Calculated properties

hydroxylated monoclinic ZrO2 (-111) facet with 4.5 μ-OH groups per nm², surface Zr atom (bonded to 6 O, and to O of the adsorbate; 1.6 Å below the adsorbate-free surface's top heavy atom) beside intact adsorbed CO2, adsorbed at an areal density of 0.75/nm² by PBEsol ΔSCF on r2SCAN+rVV10 geometries (remark: its lab check passed, but had no case like this; a bond of the surface opens; less sure for a transition metal in a compound) → zirconium 3d5/2 core-electron binding energy shift (ΔCEBE) from the same level in the substrate 0.07 eV